[r²SCAN with spin–orbit coupling] Sn₄GeTe₅ (I4) (remark: The undoped crystal's own electrons and holes change the coefficient by 10 μV/K or more up to 10¹⁹ per cm³ at 600 K and up to 10²⁰ at 900 K, and the second set's often at heavier doping and lower temperature too. Those values hang on the gap, and on giving electrons and holes the same relaxation time. r2SCAN usually makes a gap too narrow. HSE06 gives these bands a gap of 0.35 eV): intrinsic carrier concentration n_i at T = 300 K = 6.2e+16 per cm³, intrinsic carrier concentration n_i at T = 600 K = 2.6e+18 per cm³, intrinsic carrier concentration n_i at T = 900 K = 1.5e+19 per cm³
[r²SCAN with spin–orbit coupling] BaAgF₅ (P1̄) (remark: The undoped crystal's own electrons and holes change the coefficient by 10 μV/K or more up to 10¹⁸ per cm³ at 900 K, and the second set's often at heavier doping and lower temperature too. Those values hang on the gap, and on giving electrons and holes the same relaxation time. r2SCAN usually makes a gap too narrow. HSE06 gives these bands a gap of 2.98 eV): intrinsic carrier concentration n_i at T = 900 K = 3.6e+17 per cm³
[HSE06 with spin–orbit coupling] In₂GeSe (I4̄2d): intrinsic carrier concentration n_i at T = 300 K = 4.5e+14 per cm³, intrinsic carrier concentration n_i at T = 600 K = 1.1e+17 per cm³, intrinsic carrier concentration n_i at T = 900 K = 9.8e+17 per cm³
[r²SCAN with spin–orbit coupling] InS (I4/mmm) (remark: The undoped crystal's own electrons and holes change the coefficient by 10 μV/K or more up to 10¹⁹ per cm³ at 600 K and up to 10²⁰ at 900 K, and the second set's often at heavier doping and lower temperature too. Those values, of which some even have their sign reversed, hang on the gap, and on giving electrons and holes the same relaxation time. r2SCAN usually makes a gap too narrow. HSE06 gives these bands a gap of 0.63 eV): intrinsic carrier concentration n_i at T = 300 K = 4.8e+16 per cm³, intrinsic carrier concentration n_i at T = 600 K = 2.7e+18 per cm³, intrinsic carrier concentration n_i at T = 900 K = 1.4e+19 per cm³
[HSE06 with spin–orbit coupling] Ge₃As₂P (C2/m): intrinsic carrier concentration n_i at T = 600 K = 4.8e+15 per cm³, intrinsic carrier concentration n_i at T = 900 K = 2.4e+17 per cm³
[r²SCAN with spin–orbit coupling] YBiO4 (C2/c) (remark: The undoped crystal's own electrons and holes change the coefficient by 10 μV/K or more up to 10¹⁸ per cm³ at 900 K, and the second set's often at heavier doping and lower temperature too. Those values hang on the gap, and on giving electrons and holes the same relaxation time. r2SCAN usually makes a gap too narrow. HSE06 gives these bands a gap of 2.27 eV): intrinsic carrier concentration n_i at T = 900 K = 6.7e+16 per cm³
[HSE06 with spin–orbit coupling] CuRhS₂ (R3̄m): intrinsic carrier concentration n_i at T = 900 K = 1e+16 per cm³
[r²SCAN with spin–orbit coupling] stannite-type CuZn₂InS₄ (remark: The undoped crystal's own electrons and holes change the coefficient by 10 μV/K or more up to 10¹⁸ per cm³ at 900 K, and the second set's often at heavier doping and lower temperature too. Those values hang on the gap, and on giving electrons and holes the same relaxation time. r2SCAN usually makes a gap too narrow. HSE06 gives these bands a gap of 2.04 eV): intrinsic carrier concentration n_i at T = 900 K = 4.4e+16 per cm³
[HSE06 with spin–orbit coupling] ScGeSe₃ (Cmc2₁): intrinsic carrier concentration n_i at T = 300 K = 1.9e+21 per cm³, intrinsic carrier concentration n_i at T = 600 K = 1.9e+21 per cm³, intrinsic carrier concentration n_i at T = 900 K = 2e+21 per cm³
[r²SCAN with spin–orbit coupling] pyrite-type OsS2 (Pa-3) (remark: The undoped crystal's own electrons and holes change the coefficient by 10 μV/K or more up to 10²⁰ per cm³ at 300 K, up to 10²¹ at 600 K and up to 10²¹ at 900 K, and the second set's often at heavier doping and lower temperature too. Those values, of which some even have their sign reversed, hang on the gap, and on giving electrons and holes the same relaxation time. r2SCAN usually makes a gap too narrow. HSE06 gives these bands a gap of 0.67 eV): intrinsic carrier concentration n_i at T = 300 K = 5.3e+18 per cm³, intrinsic carrier concentration n_i at T = 600 K = 3.1e+19 per cm³, intrinsic carrier concentration n_i at T = 900 K = 7.3e+19 per cm³
[r²SCAN with spin–orbit coupling] AgF (Pm-3m) (remark: The undoped crystal's own electrons and holes change the coefficient by 10 μV/K or more up to 10²¹ per cm³ at 300 K, up to 10²¹ at 600 K and up to 10²¹ at 900 K, and the second set's often at heavier doping and lower temperature too. Those values, of which some even have their sign reversed, hang on the overlap, and on giving electrons and holes the same relaxation time. r2SCAN can close a real gap. HSE06 gives these bands a gap of 1.18 eV): intrinsic carrier concentration n_i at T = 300 K = 5.2e+19 per cm³, intrinsic carrier concentration n_i at T = 600 K = 1e+20 per cm³, intrinsic carrier concentration n_i at T = 900 K = 1.7e+20 per cm³
[r²SCAN with spin–orbit coupling] SrRh2Ga2 (Fddd) (remark: The undoped crystal's own electrons and holes change the coefficient by 10 μV/K or more up to 10¹⁹ per cm³ at 300 K, up to 10²⁰ at 600 K and up to 10²¹ at 900 K, and the second set's often at heavier doping and lower temperature too. Those values, of which some even have their sign reversed, hang on the gap, and on giving electrons and holes the same relaxation time. HSE06 gives these bands a gap of 0.05 eV): intrinsic carrier concentration n_i at T = 300 K = 6.5e+18 per cm³, intrinsic carrier concentration n_i at T = 600 K = 5.5e+19 per cm³, intrinsic carrier concentration n_i at T = 900 K = 1.9e+20 per cm³